Computed values

Q: What does r²SCAN give for the N_O–N_O pair in beta-gallium(III) oxide (ground-state structure at each charge state q) (remark: the pair may not be bound; not checked against measurements)?
A: The lowest principal value of the elastic dipole (positive if it expands the crystal) (charge -2, Fermi level at the valence band top) is 7.6 eV, the middle principal value of the elastic dipole (positive if it expands the crystal) (charge -2, Fermi level at the valence band top) is 8.4 eV and the highest principal value of the elastic dipole (positive if it expands the crystal) (charge -2, Fermi level at the valence band top) is 10.7 eV.

Q: What does r²SCAN give for O on N's site next to interstitial N in wurtzite GaN (P63mc) (in its lowest form at each charge) (remark: not checked against measurements)?
A: The lowest principal value of the elastic dipole (positive if it expands the crystal) (charge 0) is 6.9 eV, the middle principal value of the elastic dipole (positive if it expands the crystal) (charge 0) is 12.4 eV and the highest principal value of the elastic dipole (positive if it expands the crystal) (charge 0) is 19.3 eV.

Task: estimate the HSE result for an As_Al center in wurtzite aluminum nitride (ground-state structure at each charge state q) (remark: not checked against measurements).
Answer: lowest principal value of the elastic dipole (positive if it expands the crystal) (charge 0) 5.2 eV, middle principal value of the elastic dipole (positive if it expands the crystal) (charge 0) 5.2 eV and highest principal value of the elastic dipole (positive if it expands the crystal) (charge 0) 16.6 eV

Task: estimate the DD-r2SCAN result for the O_i–O_i pair in sapphire (aluminum oxide) (ground-state structure at each charge state q) (remark: the supercell may bias an open shell's anisotropy; not checked against measurements).
Answer: lowest principal value of the elastic dipole (positive if it expands the crystal) (charge +2, Fermi level at the valence band top) 30.1 eV, middle principal value of the elastic dipole (positive if it expands the crystal) (charge +2, Fermi level at the valence band top) 36.7 eV and highest principal value of the elastic dipole (positive if it expands the crystal) (charge +2, Fermi level at the valence band top) 50.1 eV

Q: What does DD-r2SCAN give for vanadium (V, which isn't a vacancy) on Si's site in beta-Si3N4 (P63/m) (in its lowest form at each charge) (remark: not checked against measurements)?
A: The lowest principal value of the elastic dipole (positive if it expands the crystal) (charge +1, Fermi level at the valence band top) is 4.5 eV, the middle principal value of the elastic dipole (positive if it expands the crystal) (charge +1, Fermi level at the valence band top) is 6.6 eV and the highest principal value of the elastic dipole (positive if it expands the crystal) (charge +1, Fermi level at the valence band top) is 7.4 eV.

Task: estimate the HSE result for interstitial W in diamond cubic Si (Fd-3m) (in the lowest form on its migration path) (remark: the same calculation in r2SCAN missed its lab check).
Answer: lowest principal value of the elastic dipole (positive if it expands the crystal) (charge +1, Fermi level at the valence band top) 2.7 eV, middle principal value of the elastic dipole (positive if it expands the crystal) (charge +1, Fermi level at the valence band top) 2.7 eV and highest principal value of the elastic dipole (positive if it expands the crystal) (charge +1, Fermi level at the valence band top) 3.3 eV

Q: What does DD-r2SCAN give for the Cu_i–C_O pair in monoclinic hafnia (P2_1/c, No. 14) (ground-state structure at each charge state q) (remark: not checked against measurements)?
A: The lowest principal value of the elastic dipole (positive if it expands the crystal) (charge -1, Fermi level at the valence band top) is 12.7 eV, the middle principal value of the elastic dipole (positive if it expands the crystal) (charge -1, Fermi level at the valence band top) is 14.4 eV and the highest principal value of the elastic dipole (positive if it expands the crystal) (charge -1, Fermi level at the valence band top) is 23.4 eV.

Task: estimate the HSE result for a Sn_i center in 4H-silicon carbide (lowest-energy state along the hop path) (remark: a rival form or path lies close; not checked against measurements).
Answer: lowest principal value of the elastic dipole (positive if it expands the crystal) (charge +2, Fermi level at the valence band top) 25.3 eV, middle principal value of the elastic dipole (positive if it expands the crystal) (charge +2, Fermi level at the valence band top) 31.2 eV and highest principal value of the elastic dipole (positive if it expands the crystal) (charge +2, Fermi level at the valence band top) 32.7 eV

Task: estimate the GGA-PBEsol result for the V_Ti–W_Ti pair in anatase titania (lowest-energy state along the hop path) (remark: not checked against measurements).
Answer: lowest principal value of the elastic dipole (positive if it expands the crystal) (charge -2, Fermi level at the valence band top) -1.8 eV, middle principal value of the elastic dipole (positive if it expands the crystal) (charge -2, Fermi level at the valence band top) 8.9 eV and highest principal value of the elastic dipole (positive if it expands the crystal) (charge -2, Fermi level at the valence band top) 12.4 eV

Q: What does GGA-PBEsol give for an Al_i center in disilicon dinitride oxide (Si2N2O) (Cmc2_1, No. 36) (lowest-energy state along the hop path) (remark: not checked against measurements)?
A: The lowest principal value of the elastic dipole (positive if it expands the crystal) (charge +1, Fermi level at the valence band top) is 2.6 eV, the middle principal value of the elastic dipole (positive if it expands the crystal) (charge +1, Fermi level at the valence band top) is 8.1 eV and the highest principal value of the elastic dipole (positive if it expands the crystal) (charge +1, Fermi level at the valence band top) is 8.6 eV.

Q: What does DD-r2SCAN give for the Si_La–F_O pair in hexagonal lanthana (P-3m1, No. 164) (ground-state structure at each charge state q) (remark: not checked against measurements)?
A: The lowest principal value of the elastic dipole (positive if it expands the crystal) (charge 0) is -1.1 eV, the middle principal value of the elastic dipole (positive if it expands the crystal) (charge 0) is 0.1 eV and the highest principal value of the elastic dipole (positive if it expands the crystal) (charge 0) is 6.1 eV.

Task: estimate the DD-r2SCAN result for the V_In–Sn_In pair in IGZO (InGaZnO4) (P2/m, No. 10) (cations ordered, energetically most favourable configuration at each charge) (remark: the supercell may bias an open shell's anisotropy; not checked against measurements).
Answer: lowest principal value of the elastic dipole (positive if it expands the crystal) (charge -1, Fermi level at the valence band top) -4.6 eV, middle principal value of the elastic dipole (positive if it expands the crystal) (charge -1, Fermi level at the valence band top) -1.8 eV and highest principal value of the elastic dipole (positive if it expands the crystal) (charge -1, Fermi level at the valence band top) 2.5 eV

Q: What does DD-r2SCAN give for the V_O–Si_Y pair in cubic yttria (ground-state structure at each charge state q) (remark: not checked against measurements)?
A: The lowest principal value of the elastic dipole (positive if it expands the crystal) (charge +3, Fermi level at the valence band top) is -16.0 eV, the middle principal value of the elastic dipole (positive if it expands the crystal) (charge +3, Fermi level at the valence band top) is -8.3 eV and the highest principal value of the elastic dipole (positive if it expands the crystal) (charge +3, Fermi level at the valence band top) is -3.8 eV.

Task: estimate the r²SCAN result for a V_As center in cubic boron arsenide (ground-state structure at each charge state q) (remark: the same atoms are lower as another defect; the spin is unsure; not checked against measurements).
Answer: lowest principal value of the elastic dipole (positive if it expands the crystal) (charge -1, Fermi level at the valence band top) -5.1 eV, middle principal value of the elastic dipole (positive if it expands the crystal) (charge -1, Fermi level at the valence band top) -0.8 eV and highest principal value of the elastic dipole (positive if it expands the crystal) (charge -1, Fermi level at the valence band top) -0.8 eV

Task: estimate the HSE result for the Sb_Si–P_Ge pair in zincblende SiGe (ordered alloy, lowest-energy configuration for each charge state) (remark: not checked against measurements).
Answer: lowest principal value of the elastic dipole (positive if it expands the crystal) (charge 0) 1.1 eV, middle principal value of the elastic dipole (positive if it expands the crystal) (charge 0) 1.1 eV and highest principal value of the elastic dipole (positive if it expands the crystal) (charge 0) 11.3 eV

Q: What does DD-r2SCAN give for B on Si's site next to C on O's site in alpha-quartz SiO2 (P3221) (in its lowest form at each charge) (remark: the supercell may bias an open shell's anisotropy; not checked against measurements)?
A: The lowest principal value of the elastic dipole (positive if it expands the crystal) (charge 0) is -15.1 eV, the middle principal value of the elastic dipole (positive if it expands the crystal) (charge 0) is -0.9 eV and the highest principal value of the elastic dipole (positive if it expands the crystal) (charge 0) is 10.2 eV.

Task: estimate the r²SCAN result for an Ir_Zr center in baddeleyite (zirconium dioxide) (ground-state structure at each charge state q) (remark: the spin is unsure; the supercell may bias an open shell's anisotropy; not checked against measurements).
Answer: lowest principal value of the elastic dipole (positive if it expands the crystal) (charge +1, Fermi level at the valence band top) -10.6 eV, middle principal value of the elastic dipole (positive if it expands the crystal) (charge +1, Fermi level at the valence band top) -1.5 eV and highest principal value of the elastic dipole (positive if it expands the crystal) (charge +1, Fermi level at the valence band top) 5.3 eV

Task: estimate the HSE result for Al on Sc's site in cubic Sc2O3 (Ia-3) (in its lowest form at each charge) (remark: not checked against measurements).
Answer: lowest principal value of the elastic dipole (positive if it expands the crystal) (charge 0) -10.0 eV, middle principal value of the elastic dipole (positive if it expands the crystal) (charge 0) -10.0 eV and highest principal value of the elastic dipole (positive if it expands the crystal) (charge 0) -8.2 eV

Q: What does HSE give for Cl on As's site in zinc-blende GaAs (F-43m) (in its lowest form at each charge)?
A: The lowest principal value of the elastic dipole (positive if it expands the crystal) (charge 0) is -8.3 eV, the middle principal value of the elastic dipole (positive if it expands the crystal) (charge 0) is 2.9 eV and the highest principal value of the elastic dipole (positive if it expands the crystal) (charge 0) is 8.2 eV.

Task: estimate the HSE result for the V_O–V_La pair in rhombohedral LAO (R-3c, No. 167) (ground-state structure at each charge state q) (remark: rough, as the host's stress is far from linear; depends on the cell's size; not checked against measurements).
Answer: lowest principal value of the elastic dipole (positive if it expands the crystal) (charge +1, Fermi level at the valence band top) -8.0 eV, middle principal value of the elastic dipole (positive if it expands the crystal) (charge +1, Fermi level at the valence band top) 3.1 eV and highest principal value of the elastic dipole (positive if it expands the crystal) (charge +1, Fermi level at the valence band top) 15.9 eV

Task: estimate the r²SCAN result for the V_C–N_C pair in diamond (carbon) (lowest-energy state along the hop path) (remark: this method missed its lab check).
Answer: lowest principal value of the elastic dipole (positive if it expands the crystal) (charge 0) -7.2 eV, middle principal value of the elastic dipole (positive if it expands the crystal) (charge 0) 0.2 eV and highest principal value of the elastic dipole (positive if it expands the crystal) (charge 0) 8.3 eV

Task: estimate the r²SCAN result for the V_Mo–Zr_Mo pair in body-centered cubic molybdenum (lowest-energy state along the hop path) (remark: the same calculation in PBEsol missed its lab check).
Answer: lowest principal value of the elastic dipole (positive if it expands the crystal) -4.0 eV, middle principal value of the elastic dipole (positive if it expands the crystal) 1.1 eV and highest principal value of the elastic dipole (positive if it expands the crystal) 1.1 eV

Task: estimate the HSE result for F on O's site next to a vacancy of O in HfSiO4 (I41/amd) (in its lowest form at each charge) (remark: not checked against measurements).
Answer: lowest principal value of the elastic dipole (positive if it expands the crystal) (charge +1, Fermi level at the valence band top) -8.4 eV, middle principal value of the elastic dipole (positive if it expands the crystal) (charge +1, Fermi level at the valence band top) -3.6 eV and highest principal value of the elastic dipole (positive if it expands the crystal) (charge +1, Fermi level at the valence band top) -0.1 eV

Task: estimate the HSE result for the N_O–F_O pair in HZO (HfZrO4) (Pc, No. 7) (ordered alloy, lowest-energy configuration for each charge state) (remark: not checked against measurements).
Answer: lowest principal value of the elastic dipole (positive if it expands the crystal) (charge 0) -1.8 eV, middle principal value of the elastic dipole (positive if it expands the crystal) (charge 0) 4.8 eV and highest principal value of the elastic dipole (positive if it expands the crystal) (charge 0) 6.2 eV

Q: What does HSE give for a Si_i center in wurtzite zinc(II) oxide (P6_3mc, No. 186) (lowest-energy state along the hop path) (remark: a rival form or path lies close; not checked against measurements)?
A: The lowest principal value of the elastic dipole (positive if it expands the crystal) (charge +4, Fermi level at the valence band top) is 13.9 eV, the middle principal value of the elastic dipole (positive if it expands the crystal) (charge +4, Fermi level at the valence band top) is 19.1 eV and the highest principal value of the elastic dipole (positive if it expands the crystal) (charge +4, Fermi level at the valence band top) is 21.5 eV.

Q: What does r²SCAN give for a Cl_i center in wurtzite beryllia (P6_3mc, No. 186) (lowest-energy state along the hop path) (remark: a rival form or path lies close; not checked against measurements)?
A: The lowest principal value of the elastic dipole (positive if it expands the crystal) (charge -1, Fermi level at the valence band top) is 34.0 eV, the middle principal value of the elastic dipole (positive if it expands the crystal) (charge -1, Fermi level at the valence band top) is 36.2 eV and the highest principal value of the elastic dipole (positive if it expands the crystal) (charge -1, Fermi level at the valence band top) is 46.8 eV.

Q: What does HSE give for the Si_Ga–O_P pair in cubic gallium(III) phosphide (ground-state structure at each charge state q) (remark: the pair may not be bound; not checked against measurements)?
A: The lowest principal value of the elastic dipole (positive if it expands the crystal) (charge +2, Fermi level at the valence band top) is -8.0 eV, the middle principal value of the elastic dipole (positive if it expands the crystal) (charge +2, Fermi level at the valence band top) is 1.7 eV and the highest principal value of the elastic dipole (positive if it expands the crystal) (charge +2, Fermi level at the valence band top) is 2.3 eV.

Task: estimate the GGA-PBEsol result for the V_O–N_O pair in α-quartz germania (P3_121, No. 152) (lowest-energy state along the hop path) (remark: a rival form or path lies close; depends on the cell's size; not checked against measurements).
Answer: lowest principal value of the elastic dipole (positive if it expands the crystal) (charge -1, Fermi level at the valence band top) -6.8 eV, middle principal value of the elastic dipole (positive if it expands the crystal) (charge -1, Fermi level at the valence band top) -3.4 eV and highest principal value of the elastic dipole (positive if it expands the crystal) (charge -1, Fermi level at the valence band top) -0.2 eV

Q: What does GGA-PBEsol give for the V_Ti–Ga_Ti pair in C54 titanium disilicide (lowest-energy state along the hop path) (remark: not checked against measurements)?
A: The lowest principal value of the elastic dipole (positive if it expands the crystal) is -5.9 eV, the middle principal value of the elastic dipole (positive if it expands the crystal) is 0.6 eV and the highest principal value of the elastic dipole (positive if it expands the crystal) is 4.7 eV.

Q: What does HSE give for the V_In–Si_In pair in c-indium(III) oxide (lowest-energy state along the hop path) (remark: a rival form or path lies close; not checked against measurements)?
A: The lowest principal value of the elastic dipole (positive if it expands the crystal) (charge -2, Fermi level at the valence band top) is -8.6 eV, the middle principal value of the elastic dipole (positive if it expands the crystal) (charge -2, Fermi level at the valence band top) is 1.8 eV and the highest principal value of the elastic dipole (positive if it expands the crystal) (charge -2, Fermi level at the valence band top) is 12.7 eV.